ReCl<sub>4</sub> + HCl abstraction channel of the gas-phase H + ReCl<sub>5</sub> reaction | transition-state theory with Eckart tunneling on ωB97M-V//ωB97X-D3(BJ) (remark: not checked against measurements; strong spin-orbit coupling is left out) | log10(k<sub>∞</sub>/cm³ molecule⁻¹ s⁻¹) at 100 °C: -12.1 | log10(k<sub>∞</sub>/cm³ molecule⁻¹ s⁻¹) at 200 °C: -11.9 | log10(k<sub>∞</sub>/cm³ molecule⁻¹ s⁻¹) at 300 °C: -11.7 | log10(k<sub>∞</sub>/cm³ molecule⁻¹ s⁻¹) at 400 °C: -11.5
gas-phase reaction Hf(CH3O)3Cp + cyclo[OSiH2OSiH2OSiH2] → Hf(OSiH2OSiH2OSiH2(cyclo[CHCHCHCHCH]))(CH3O)3, second reactant: a molecular model of a siloxane ring of three Si; surface modeled: silica | transition-state theory with Eckart tunneling on ωB97M-V//ωB97X-D3(BJ) (remark: not checked against measurements) | log10(k<sub>∞</sub>/cm³ molecule⁻¹ s⁻¹) at 100 °C: -34.2 | log10(k<sub>∞</sub>/cm³ molecule⁻¹ s⁻¹) at 200 °C: -30.4 | log10(k<sub>∞</sub>/cm³ molecule⁻¹ s⁻¹) at 300 °C: -27.9 | log10(k<sub>∞</sub>/cm³ molecule⁻¹ s⁻¹) at 400 °C: -26.1
gas-phase conversion of Zn(CH<sub>3</sub>)<sub>2</sub> to Zn(CH<sub>3</sub>O)(CH<sub>3</sub>) via protonolysis by CH<sub>3</sub>OH with release of CH<sub>4</sub> | transition-state theory with Eckart tunneling on ωB97M-V//ωB97X-D3(BJ) (remark: this method missed its lab check on rates) | log10(k<sub>∞</sub>/cm³ molecule⁻¹ s⁻¹) at 100 °C: -22.3 | log10(k<sub>∞</sub>/cm³ molecule⁻¹ s⁻¹) at 200 °C: -20.4 | log10(k<sub>∞</sub>/cm³ molecule⁻¹ s⁻¹) at 300 °C: -19.1 | log10(k<sub>∞</sub>/cm³ molecule⁻¹ s⁻¹) at 400 °C: -18.2
addition reaction MoO<sub>2</sub>Br<sub>2</sub> + BH<sub>3</sub> → MoH(O)(BH<sub>2</sub>O)Br<sub>2</sub> in the gas phase | transition-state theory with Eckart tunneling on PBE0-D3(BJ)//ωB97X-D3(BJ) (remark: not checked against measurements; in ωB97M-V at 300 °C it's limited by collisions, so only an upper bound; overstated, as the saddle lies below the reactants; may be far slower at low pressure) | log10(k<sub>∞</sub>/cm³ molecule⁻¹ s⁻¹) at 100 °C: -9.2 | log10(k<sub>∞</sub>/cm³ molecule⁻¹ s⁻¹) at 200 °C: -9.2 | log10(k<sub>∞</sub>/cm³ molecule⁻¹ s⁻¹) at 300 °C: -9.1 | log10(k<sub>∞</sub>/cm³ molecule⁻¹ s⁻¹) at 400 °C: -9.2
gas-phase reaction SiCl3(CH2CH2CH3) + SiH3NHSiH3 → SiCl2(N(SiH3)2)(CH2CH2CH3) + HCl, second reactant: a molecular model of an imide bridge; surface modeled: silicon nitride | transition-state theory with Eckart tunneling on r2SCAN-D4//ωB97X-D3(BJ) (remark: not checked against measurements; part of the path wasn't followed, so the barrier may be higher) | log10(k<sub>∞</sub>/cm³ molecule⁻¹ s⁻¹) at 100 °C: -27.3 | log10(k<sub>∞</sub>/cm³ molecule⁻¹ s⁻¹) at 200 °C: -25.0 | log10(k<sub>∞</sub>/cm³ molecule⁻¹ s⁻¹) at 300 °C: -23.5 | log10(k<sub>∞</sub>/cm³ molecule⁻¹ s⁻¹) at 400 °C: -22.4
gas-phase reaction HfCpCl3 + B(OH)(OSiH3)2 → Hf(OB(OSiH3)2)Cl3 + CpH, second reactant: a molecular model of boron's hydroxyl; surface modeled: silica | transition-state theory with Eckart tunneling on ωB97M-V//ωB97X-D3(BJ) (remark: not checked against measurements; another of the model's groups binds in the highest saddle, which may lie too low; part of the path wasn't followed, so the barrier may be higher) | log10(k<sub>∞</sub>/cm³ molecule⁻¹ s⁻¹) at 100 °C: -26.9 | log10(k<sub>∞</sub>/cm³ molecule⁻¹ s⁻¹) at 200 °C: -24.9 | log10(k<sub>∞</sub>/cm³ molecule⁻¹ s⁻¹) at 300 °C: -23.5 | log10(k<sub>∞</sub>/cm³ molecule⁻¹ s⁻¹) at 400 °C: -22.4
gas-phase reaction Si(CH3)3(OCH3) + Si(O)(OSiH3)3 → Si(CH2)(CH3)2(OCH3) + Si(OH)(OSiH3)3, second reactant: a molecular model of a non-bridging oxygen, which is an Si-O radical; surface modeled: silica | transition-state theory with Eckart tunneling on PBE0-D3(BJ)//ωB97X-D3(BJ) (remark: not checked against measurements; overstated, as the saddle lies below the reactants) | log10(k<sub>∞</sub>/cm³ molecule⁻¹ s⁻¹) at 100 °C: -13.7 | log10(k<sub>∞</sub>/cm³ molecule⁻¹ s⁻¹) at 200 °C: -14.5 | log10(k<sub>∞</sub>/cm³ molecule⁻¹ s⁻¹) at 300 °C: -15.0 | log10(k<sub>∞</sub>/cm³ molecule⁻¹ s⁻¹) at 400 °C: -15.3
abstraction reaction BBr<sub>3</sub> + SiCl<sub>3</sub> → BBr<sub>2</sub> + SiBrCl<sub>3</sub> in the gas phase | transition-state theory with Eckart tunneling on ωB97M-V//ωB97X-D3(BJ) | log10(k<sub>∞</sub>/cm³ molecule⁻¹ s⁻¹) at 100 °C: -22.0 | log10(k<sub>∞</sub>/cm³ molecule⁻¹ s⁻¹) at 200 °C: -20.6 | log10(k<sub>∞</sub>/cm³ molecule⁻¹ s⁻¹) at 300 °C: -19.6 | log10(k<sub>∞</sub>/cm³ molecule⁻¹ s⁻¹) at 400 °C: -18.9
addition reaction OsO<sub>4</sub> + SiH<sub>4</sub> → OsO<sub>2</sub>(SiH<sub>3</sub>O)(OH) in the gas phase | transition-state theory with Eckart tunneling on PBE0-D3(BJ)//ωB97X-D3(BJ) (remark: not checked against measurements; may be far slower at low pressure) | log10(k<sub>∞</sub>/cm³ molecule⁻¹ s⁻¹) at 100 °C: -20.6 | log10(k<sub>∞</sub>/cm³ molecule⁻¹ s⁻¹) at 200 °C: -18.9 | log10(k<sub>∞</sub>/cm³ molecule⁻¹ s⁻¹) at 300 °C: -17.7 | log10(k<sub>∞</sub>/cm³ molecule⁻¹ s⁻¹) at 400 °C: -16.8
addition reaction WO<sub>2</sub>Cl<sub>2</sub> + CH<sub>4</sub> → W(CH<sub>3</sub>O)(OH)Cl<sub>2</sub> in the gas phase | transition-state theory with Eckart tunneling on CCSD(T)//ωB97X-D3(BJ) (remark: not checked against measurements; needs a change of spin, so may be far slower; may be far slower at low pressure; a path in another spin may be far faster; strong spin-orbit coupling is left out; its basis overbinds saddles with such heavy atoms, so the barrier is probably too low) | log10 of the high-pressure-limit rate constant (cm³ molecule⁻¹ s⁻¹) for the singlet pathway at 100 °C: -65.5 | log10 of the high-pressure-limit rate constant (cm³ molecule⁻¹ s⁻¹) for the singlet pathway at 200 °C: -54.3 | log10 of the high-pressure-limit rate constant (cm³ molecule⁻¹ s⁻¹) for the singlet pathway at 300 °C: -47.0 | log10 of the high-pressure-limit rate constant (cm³ molecule⁻¹ s⁻¹) for the singlet pathway at 400 °C: -41.9
ligand-exchange pathway from WOCl<sub>4</sub> + SiH(CH<sub>3</sub>)<sub>3</sub> to WH(O)Cl<sub>3</sub> + SiCl(CH<sub>3</sub>)<sub>3</sub> in the gas phase | transition-state theory with Eckart tunneling on r2SCAN-D4//ωB97X-D3(BJ) (remark: not checked against measurements) | log10(k<sub>∞</sub>/cm³ molecule⁻¹ s⁻¹) at 100 °C: -23.0 | log10(k<sub>∞</sub>/cm³ molecule⁻¹ s⁻¹) at 200 °C: -21.3 | log10(k<sub>∞</sub>/cm³ molecule⁻¹ s⁻¹) at 300 °C: -20.2 | log10(k<sub>∞</sub>/cm³ molecule⁻¹ s⁻¹) at 400 °C: -19.4
gas-phase protolysis WH2Cp2 + CH3OH → WH2(CH3O)Cp + CpH | transition-state theory with Eckart tunneling on PBE0-D3(BJ)//ωB97X-D3(BJ) (remark: the same calculation in ωB97M-V missed its lab check on rates; part of the path wasn't followed, so the barrier may be higher) | log10(k<sub>∞</sub>/cm³ molecule⁻¹ s⁻¹) at 100 °C: -34.1 | log10(k<sub>∞</sub>/cm³ molecule⁻¹ s⁻¹) at 200 °C: -30.0 | log10(k<sub>∞</sub>/cm³ molecule⁻¹ s⁻¹) at 300 °C: -27.3 | log10(k<sub>∞</sub>/cm³ molecule⁻¹ s⁻¹) at 400 °C: -25.3
WOF<sub>3</sub> + HF abstraction channel of the gas-phase H + WOF<sub>4</sub> reaction | transition-state theory with Eckart tunneling on r2SCAN-D4//ωB97X-D3(BJ) (remark: not checked against measurements; strong spin-orbit coupling is left out) | log10(k<sub>∞</sub>/cm³ molecule⁻¹ s⁻¹) at 100 °C: -15.1 | log10(k<sub>∞</sub>/cm³ molecule⁻¹ s⁻¹) at 200 °C: -14.3 | log10(k<sub>∞</sub>/cm³ molecule⁻¹ s⁻¹) at 300 °C: -13.7 | log10(k<sub>∞</sub>/cm³ molecule⁻¹ s⁻¹) at 400 °C: -13.1
the gas-phase silylation MoF6 + Si2H6 → Mo(SiH3)F5 + SiH3F | transition-state theory with Eckart tunneling on CCSD(T)//ωB97X-D3(BJ) (remark: not checked against measurements; its basis overbinds saddles with such heavy atoms, so the barrier is probably too low) | log10(k<sub>∞</sub>/cm³ molecule⁻¹ s⁻¹) at 100 °C: -38.5 | log10(k<sub>∞</sub>/cm³ molecule⁻¹ s⁻¹) at 200 °C: -33.4 | log10(k<sub>∞</sub>/cm³ molecule⁻¹ s⁻¹) at 300 °C: -30.1 | log10(k<sub>∞</sub>/cm³ molecule⁻¹ s⁻¹) at 400 °C: -27.7
gas-phase reaction MoOCl4 + B(OH)(OSiH3)2 → Mo(OB(OSiH3)2)(OH)Cl4, second reactant: a molecular model of boron's hydroxyl; surface modeled: silica | transition-state theory with Eckart tunneling on PW6B95-D3(BJ)//ωB97X-D3(BJ) (ωB97X-V for some structures) (remark: not checked against measurements) | log10(k<sub>∞</sub>/cm³ molecule⁻¹ s⁻¹) at 100 °C: -31.2 | log10(k<sub>∞</sub>/cm³ molecule⁻¹ s⁻¹) at 200 °C: -28.1 | log10(k<sub>∞</sub>/cm³ molecule⁻¹ s⁻¹) at 300 °C: -26.0 | log10(k<sub>∞</sub>/cm³ molecule⁻¹ s⁻¹) at 400 °C: -24.5
gas-phase reaction Si(CH3)2(N(CH3)2)2 + SiF(OSiH3)3 → SiF(CH3)2(N(CH3)2) + Si(OSiH3)3(N(CH3)2), second reactant: a molecular model of a fluoride; surface modeled: silica | transition-state theory with Eckart tunneling on PBE0-D3(BJ)//ωB97X-D3(BJ) (remark: not checked against measurements) | log10(k<sub>∞</sub>/cm³ molecule⁻¹ s⁻¹) at 100 °C: -28.6 | log10(k<sub>∞</sub>/cm³ molecule⁻¹ s⁻¹) at 200 °C: -26.3 | log10(k<sub>∞</sub>/cm³ molecule⁻¹ s⁻¹) at 300 °C: -24.8 | log10(k<sub>∞</sub>/cm³ molecule⁻¹ s⁻¹) at 400 °C: -23.7
gas-phase reaction SiCl3(CH2CH2CH3) + Si(NH2)(OSiH3)3 → Si(OSiH3)3(NHSiCl2(CH2CH2CH3)) + HCl, second reactant: a molecular model of an amino group on oxide; surface modeled: silicon oxynitride | transition-state theory with Eckart tunneling on r2SCAN-D4//ωB97X-D3(BJ) (remark: not checked against measurements) | log10(k<sub>∞</sub>/cm³ molecule⁻¹ s⁻¹) at 100 °C: -26.0 | log10(k<sub>∞</sub>/cm³ molecule⁻¹ s⁻¹) at 200 °C: -24.4 | log10(k<sub>∞</sub>/cm³ molecule⁻¹ s⁻¹) at 300 °C: -23.3 | log10(k<sub>∞</sub>/cm³ molecule⁻¹ s⁻¹) at 400 °C: -22.6
abstraction reaction BBr<sub>3</sub> + CH<sub>3</sub> → BBr<sub>2</sub> + CH<sub>3</sub>Br in the gas phase | transition-state theory with Eckart tunneling on PBE0-D3(BJ)//ωB97X-D3(BJ) | log10(k<sub>∞</sub>/cm³ molecule⁻¹ s⁻¹) at 100 °C: -25.7 | log10(k<sub>∞</sub>/cm³ molecule⁻¹ s⁻¹) at 200 °C: -22.9 | log10(k<sub>∞</sub>/cm³ molecule⁻¹ s⁻¹) at 300 °C: -21.1 | log10(k<sub>∞</sub>/cm³ molecule⁻¹ s⁻¹) at 400 °C: -19.9
gas-phase abstraction MoH2Cp2 + O → MoHCp2 + OH | transition-state theory with Eckart tunneling on PBE0-D3(BJ)//ωB97X-D3(BJ) (remark: not checked against measurements; in ωB97M-V at 300 °C it's limited by collisions, so only an upper bound; overstated, as the saddle lies below the reactants; the pair may be trapped as a complex) | log10(k<sub>∞</sub>/cm³ molecule⁻¹ s⁻¹) at 100 °C: -9.2 | log10(k<sub>∞</sub>/cm³ molecule⁻¹ s⁻¹) at 200 °C: -9.2 | log10(k<sub>∞</sub>/cm³ molecule⁻¹ s⁻¹) at 300 °C: -9.2 | log10(k<sub>∞</sub>/cm³ molecule⁻¹ s⁻¹) at 400 °C: -9.1
gas-phase ligand exchange IrCp(CO)2 + AlH3 → IrH(CO)2 + AlH2Cp | transition-state theory with Eckart tunneling on PBE0-D3(BJ)//ωB97X-D3(BJ) (remark: not checked against measurements; in ωB97M-V at 300 °C it's limited by the products' separation, so only an upper bound; one step's saddle wasn't found in DFT) | log10(k<sub>∞</sub>/cm³ molecule⁻¹ s⁻¹) at 100 °C: -22.5 | log10(k<sub>∞</sub>/cm³ molecule⁻¹ s⁻¹) at 200 °C: -19.2 | log10(k<sub>∞</sub>/cm³ molecule⁻¹ s⁻¹) at 300 °C: -17.2 | log10(k<sub>∞</sub>/cm³ molecule⁻¹ s⁻¹) at 400 °C: -16.3
abstraction reaction NbCl<sub>5</sub> + CH<sub>3</sub> → NbCl<sub>4</sub> + CH<sub>3</sub>Cl in the gas phase | transition-state theory with Eckart tunneling on ωB97M-V//ωB97X-D3(BJ) (remark: not checked against measurements) | log10(k<sub>∞</sub>/cm³ molecule⁻¹ s⁻¹) at 100 °C: -15.8 | log10(k<sub>∞</sub>/cm³ molecule⁻¹ s⁻¹) at 200 °C: -15.0 | log10(k<sub>∞</sub>/cm³ molecule⁻¹ s⁻¹) at 300 °C: -14.5 | log10(k<sub>∞</sub>/cm³ molecule⁻¹ s⁻¹) at 400 °C: -14.2
silyl-transfer reaction Rh(CH<sub>2</sub>CHCH<sub>2</sub>)(CO)<sub>2</sub> + Si<sub>2</sub>H<sub>6</sub> → Rh(SiH<sub>3</sub>)(CO)<sub>2</sub> + SiH<sub>3</sub>CH<sub>2</sub>CHCH<sub>2</sub> in the gas phase | transition-state theory with Eckart tunneling on ωB97M-V//ωB97X-D3(BJ) (remark: not checked against measurements) | log10(k<sub>∞</sub>/cm³ molecule⁻¹ s⁻¹) at 100 °C: -19.4 | log10(k<sub>∞</sub>/cm³ molecule⁻¹ s⁻¹) at 200 °C: -18.5 | log10(k<sub>∞</sub>/cm³ molecule⁻¹ s⁻¹) at 300 °C: -17.8 | log10(k<sub>∞</sub>/cm³ molecule⁻¹ s⁻¹) at 400 °C: -17.4
GeH<sub>3</sub> + H<sub>2</sub> abstraction channel of the gas-phase H + GeH<sub>4</sub> reaction | transition-state theory with Eckart tunneling on r2SCAN-D4//ωB97X-D3(BJ) | log10(k<sub>∞</sub>/cm³ molecule⁻¹ s⁻¹) at 100 °C: -8.8 | log10(k<sub>∞</sub>/cm³ molecule⁻¹ s⁻¹) at 200 °C: -8.9 | log10(k<sub>∞</sub>/cm³ molecule⁻¹ s⁻¹) at 300 °C: -8.9 | log10(k<sub>∞</sub>/cm³ molecule⁻¹ s⁻¹) at 400 °C: -9.0
gas-phase reaction Hf(N(CH3)2)3Cp + SiH3OH → Hf(N(CH3)2)2(OSiH3)Cp + HN(CH3)2, second reactant: a molecular model of a lone silanol, in its smallest model; surface modeled: silica | transition-state theory with Eckart tunneling on ωB97M-V//ωB97X-D3(BJ) (remark: not checked against measurements; overstated, as the saddle lies below the reactants) | log10(k<sub>∞</sub>/cm³ molecule⁻¹ s⁻¹) at 100 °C: -12.6 | log10(k<sub>∞</sub>/cm³ molecule⁻¹ s⁻¹) at 200 °C: -13.4 | log10(k<sub>∞</sub>/cm³ molecule⁻¹ s⁻¹) at 300 °C: -13.8 | log10(k<sub>∞</sub>/cm³ molecule⁻¹ s⁻¹) at 400 °C: -14.1
ligand-exchange pathway from TiBr<sub>4</sub> + SiH<sub>2</sub>Cl<sub>2</sub> to TiBr<sub>3</sub>Cl + SiH<sub>2</sub>BrCl in the gas phase | transition-state theory with Eckart tunneling on r2SCAN-D4//ωB97X-D3(BJ) (remark: not checked against measurements) | log10(k<sub>∞</sub>/cm³ molecule⁻¹ s⁻¹) at 100 °C: -29.3 | log10(k<sub>∞</sub>/cm³ molecule⁻¹ s⁻¹) at 200 °C: -26.1 | log10(k<sub>∞</sub>/cm³ molecule⁻¹ s⁻¹) at 300 °C: -24.0 | log10(k<sub>∞</sub>/cm³ molecule⁻¹ s⁻¹) at 400 °C: -22.6
the gas-phase protolysis PtCl2(CO)2 + CH3OH → Pt(CH3O)Cl(CO)2 + HCl | transition-state theory with Eckart tunneling on CCSD(T)//ωB97X-D3(BJ) (remark: the same calculation in ωB97M-V missed its lab check on rates; one step's saddle wasn't found in DFT; its basis overbinds saddles with such heavy atoms, so the barrier is probably too low) | log10(k<sub>∞</sub>/cm³ molecule⁻¹ s⁻¹) at 100 °C: -28.6 | log10(k<sub>∞</sub>/cm³ molecule⁻¹ s⁻¹) at 200 °C: -25.6 | log10(k<sub>∞</sub>/cm³ molecule⁻¹ s⁻¹) at 300 °C: -23.6 | log10(k<sub>∞</sub>/cm³ molecule⁻¹ s⁻¹) at 400 °C: -22.2
gas-phase conversion of ZrF<sub>4</sub> to ZrClF<sub>3</sub> via protonolysis by HCl with release of HF | transition-state theory with Eckart tunneling on PW6B95-D3(BJ)//ωB97X-D3(BJ) (remark: the same calculation in ωB97M-V missed its lab check on rates) | log10(k<sub>∞</sub>/cm³ molecule⁻¹ s⁻¹) at 100 °C: -15.3 | log10(k<sub>∞</sub>/cm³ molecule⁻¹ s⁻¹) at 200 °C: -14.7 | log10(k<sub>∞</sub>/cm³ molecule⁻¹ s⁻¹) at 300 °C: -14.3 | log10(k<sub>∞</sub>/cm³ molecule⁻¹ s⁻¹) at 400 °C: -14.0
gas-phase reaction HCl + Si(OSiH3)3 → H + SiCl(OSiH3)3, second reactant: a molecular model of an E′ centre, which is a threefold Si with an unpaired electron; surface modeled: silica | transition-state theory with Eckart tunneling on r2SCAN-D4//ωB97X-D3(BJ) (remark: not checked against measurements) | log10(k<sub>∞</sub>/cm³ molecule⁻¹ s⁻¹) at 100 °C: -16.2 | log10(k<sub>∞</sub>/cm³ molecule⁻¹ s⁻¹) at 200 °C: -15.6 | log10(k<sub>∞</sub>/cm³ molecule⁻¹ s⁻¹) at 300 °C: -15.1 | log10(k<sub>∞</sub>/cm³ molecule⁻¹ s⁻¹) at 400 °C: -14.7
gas-phase reaction SiCl(CH3)3 + Si(OOH)(OSiH3)3 → Si(CH3)3(OOSi(OSiH3)3) + HCl, second reactant: a molecular model of a hydroperoxide; surface modeled: silica | transition-state theory with Eckart tunneling on ωB97M-V//ωB97X-D3(BJ) (remark: not checked against measurements) | log10(k<sub>∞</sub>/cm³ molecule⁻¹ s⁻¹) at 100 °C: -30.6 | log10(k<sub>∞</sub>/cm³ molecule⁻¹ s⁻¹) at 200 °C: -27.7 | log10(k<sub>∞</sub>/cm³ molecule⁻¹ s⁻¹) at 300 °C: -25.7 | log10(k<sub>∞</sub>/cm³ molecule⁻¹ s⁻¹) at 400 °C: -24.4
gas-phase conversion of MoCl<sub>5</sub> to MoCl<sub>4</sub>I via protonolysis by HI with release of HCl | transition-state theory with Eckart tunneling on PW6B95-D3(BJ)//ωB97X-D3(BJ) (remark: the same calculation in ωB97M-V missed its lab check on rates) | log10(k<sub>∞</sub>/cm³ molecule⁻¹ s⁻¹) at 100 °C: -16.3 | log10(k<sub>∞</sub>/cm³ molecule⁻¹ s⁻¹) at 200 °C: -15.7 | log10(k<sub>∞</sub>/cm³ molecule⁻¹ s⁻¹) at 300 °C: -15.3 | log10(k<sub>∞</sub>/cm³ molecule⁻¹ s⁻¹) at 400 °C: -15.0
gas-phase reaction CoCp(CO) + HOSiH2OSiH2OH → CoH(OSiH2OSiH2OH)Cp(CO), second reactant: a molecular model of a pair of neighbouring silanols; surface modeled: silica | transition-state theory with Eckart tunneling on PBE0-D3(BJ)//ωB97X-D3(BJ) (remark: not checked against measurements; a proton relay through the neighboring OH wasn't searched, and can be far lower; needs a change of spin, so may be far slower) | log10 of the high-pressure-limit rate constant (cm³ molecule⁻¹ s⁻¹) for the singlet pathway at 100 °C: -29.2 | log10 of the high-pressure-limit rate constant (cm³ molecule⁻¹ s⁻¹) for the singlet pathway at 200 °C: -26.7 | log10 of the high-pressure-limit rate constant (cm³ molecule⁻¹ s⁻¹) for the singlet pathway at 300 °C: -25.1 | log10 of the high-pressure-limit rate constant (cm³ molecule⁻¹ s⁻¹) for the singlet pathway at 400 °C: -23.9
gas-phase reaction RuCp2 + Si(NH2)4 → Ru(NH2)Cp + Si(NH2)3(cyclo[CHCHCHCHCH]), second reactant: a molecular model of an amino group; surface modeled: silicon nitride | transition-state theory with Eckart tunneling on PBE0-D3(BJ)//ωB97X-D3(BJ) (remark: not checked against measurements; another of the model's groups binds in the highest saddle, which may lie too low) | log10(k<sub>∞</sub>/cm³ molecule⁻¹ s⁻¹) at 100 °C: -53.4 | log10(k<sub>∞</sub>/cm³ molecule⁻¹ s⁻¹) at 200 °C: -44.6 | log10(k<sub>∞</sub>/cm³ molecule⁻¹ s⁻¹) at 300 °C: -39.3 | log10(k<sub>∞</sub>/cm³ molecule⁻¹ s⁻¹) at 400 °C: -35.5